With LAK, we obtain for HfScP2 in R-3m a density of states within about 0.2 eV of the Fermi level of 0.333 states/eV per atom and a mean Fermi velocity of 7.221 10⁵ m/s.
With GW (G0W0 from r²SCAN), we obtain for RbSnSe2F in P21/m a calculated smallest direct gap of 2.297 eV.
Calculations on SnNiFe2 in F-43m with HSE06 yield a volume of 13.7 Å³/atom.
Calculations on V5Co in P4/mmm with PBEsol+SOC yield a density of states within about 0.2 eV of the Fermi level of 1.120 states/eV per atom.
With DSH, we obtain for Te2Se in P6_3mc (+3% [1-100] uniaxial strain) a calculated band gap of 0.53 eV.
With HSE06, we obtain for CuNiSr2Sb2 in P-6m2 (remark: without LO-TO splitting) a highest zone-center phonon frequency of 202 cm-1.
Calculations on TaMo5 in Cmmm with r²SCAN+D3(BJ)-ATM yield a calculated band gap of 0.00 eV.
Calculations on TlBiS2 in R3m with BEEF-vdW (remark: without LO-TO splitting) yield a highest zone-center phonon frequency of 236 cm-1.
Calculations on HfCoNiSi2 in I-4m2 with rVV10 yield a volume of 13.7 Å³/atom.
With HSE06, we obtain for beta-KrF2 in P4_2/mnm (P = 0.5 GPa) a calculated smallest direct gap of 5.000 eV.
Calculations on InTi2HfB in P4/mmm with PBEsol yield a bulk modulus of 134 GPa.
Calculations on Al3Ni2Mn in P4/mmm with HSE06 (remark: doubtful) yield an elastic constant C44 of 110.8 GPa, a Poisson's ratio (Hill average) of 0.245, a longitudinal speed of sound in a polycrystal of 6.426 km/s, a transverse speed of sound in a polycrystal of 3.733 km/s and an elastic Debye temperature of 526.8 K.
Calculations on GaAl2BP4 in P3m1 with PET-MAD-S 1.6 (machine-learned potential) yield a formation energy of -0.41 eV/atom.
Calculations on SnCa2Ba3S6 in C2 with PBEsol yield a volume of 27.5 Å³/atom.
With LDA, we obtain for BiCoTi in F-43m a bulk modulus of 148 GPa.
With HSE06, we obtain for Al2GaInN4 in Amm2 (-0.5% isotropic strain within the (001) plane) a calculated smallest direct gap of 2.900 eV.
With PET-OMat-S (machine-learned potential), we obtain for V2MoTi in Immm a volume of 14.8 Å³/atom.
Calculations on alpha-Si3N4 in P31c (+1.5% biaxial strain in the (11-20) plane) with r²SCAN yield a strain normal to the (11-20) plane of -0.935 %.
Calculations on KAgO2 in C2/c with HSE06 yield a formation energy of -0.55 eV/atom.
With PET-OMat-S (machine-learned potential), we obtain for AlGa2In3As6 in Pmm2 an elastic Debye temperature of 273.8 K.
With DSH, we obtain for AgP2 in P2_1/c (+1% isotropic strain within the (100) plane) a calculated smallest direct gap of 1.382 eV.
With r²SCAN, we obtain for AlTlCu2S4 in I-4 a formation energy of -0.65 eV/atom.
With r²SCAN, we obtain for Cr3Rb3Se5S in Cm a hole mass (harmonic mean over directions) of 3.589 m_e, a highest zone-centre vibration of the computed cell of 287.0 cm⁻¹, a largest spin moment on one atom of 3.071 μB and an energy of mixing from RbCrSe2 and RbCrS2 in the R3m structure of 3.085 meV/atom.
Calculations on Au2YCaGe2 in P-3m1 with HSEsol yield a volume of 21.0 Å³/atom.